Computed values

1. RuO3(ads) → RuO2(ads) + O(ads) on the Ru(10-15) surface: rev-vdW-DF2 (remark: the barrier may be too low, as DFT didn't follow the whole path) d(Ru–O) at the transition state for the bond being cleaved 2.48 Å, magnitude of the TS imaginary frequency with the slab atoms held fixed 159 1/cm, net charge on the adsorbate at the saddle point (Bader partitioning) -1.60 e, zero-point vibrational energy correction to the forward reaction barrier -0.02 eV